First-principles data

crystal & space group & case & functional & remark & surface energy γ [J/m^2] \\
\hline
β-diniobium carbide & - & (2$\bar{1}$$\bar{1}$2) surface & r2SCAN & - & 3.0 \\
Cu3V4O12 & Im-3 & (211) surface & r2SCAN & - & 0.7 \\
In$_{2}$GeSe$_{4}$ & C2/m, monoclinic & (100) surface & r²SCAN+rVV10 & - & 0.3 \\
palladium selenide (Pd$_{6}$Se) & Pnma, orthorhombic & (100) surface & r2SCAN & - & 1.1 \\
Bi2Ir2O7 & Fd-3m & (100) surface & r2SCAN & - & 1.3 \\
Y$_{12}$FeCo$_{4}$Pb intermetallic & Immm, orthorhombic & (100) surface & r2SCAN & - & 1.1 \\
K$_{2}$Hg$_{3}$Sn$_{2}$ intermetallic & R$\bar{3}$m, rhombohedral & (10$\bar{1}$4) surface & r²SCAN+rVV10 & perhaps lowered by a distortion & 0.3 \\
InSe & I41/a & (114) surface & r²SCAN+rVV10 & - & 0.2 \\
BaSrRuNbO$_{6}$ & P6$_{3}$/mmc, hexagonal & (10$\bar{1}$3) surface & r2SCAN & - & 1.4 \\
TiCo$_{2}$Be intermetallic & P4/mmm, tetragonal & (001) surface & r2SCAN & - & 2.6 \\
Mo$_{3}$Mn intermetallic & Fm$\bar{3}$m, cubic & (211) surface & r2SCAN & - & 2.8 \\
ordered Mn$_{3}$Ge$_{0.5}$Si$_{0.5}$ & P4/mmm, tetragonal & (113) surface & r2SCAN & - & 1.8 \\
promethium thallium carbide (Pm$_{3}$TlC) & Pm$\bar{3}$m, cubic & (110) surface & r²SCAN+rVV10 & perhaps lowered by a distortion & 1.2 \\
copper manganese sulfide (CuMn$_{2}$S$_{3}$) & Ibam, orthorhombic & (011) surface & r2SCAN & - & 0.4 \\
ordered LaBeGe$_{0.5}$Si$_{0.5}$ & P$\bar{6}$m2, hexagonal & (10$\bar{1}$2) surface & r2SCAN & - & 1.2 \\
AsTeBr & F$\bar{4}$3m, cubic & (100) surface & r²SCAN+rVV10 & - & 0.3 \\
lead mercury fluoride (PbHg$_{2}$F$_{6}$) & Cmce, orthorhombic & (130) surface & r2SCAN & perhaps lowered by a distortion & 0.3 \\
U2Os3Si & P63/mmc & (10-11) surface & r2SCAN & - & 2.0 \\
tellurium trioxide (TeO$_{3}$) & R$\bar{3}$c, rhombohedral & (10$\bar{1}$0) surface & r2SCAN & - & 1.4 \\
BaSbAs$_{2}$ & C2/m, monoclinic & (111) surface & r²SCAN+rVV10 & - & 0.6 \\
CeSiC$_{2}$ & I$\bar{4}$2d, tetragonal & (211) surface & r2SCAN & - & 1.4 \\
ZrNb3Fe6Ga2 & P3m1 & (11-22) surface & r2SCAN & - & 2.4 \\
silver gallium sulfide (AgGaS$_{2}$) & P2/m, monoclinic & (11$\bar{1}$) surface & r2SCAN & perhaps lowered by a distortion & 0.3 \\
copper molybdate-III & - & (110) surface & r2SCAN & - & 0.6 \\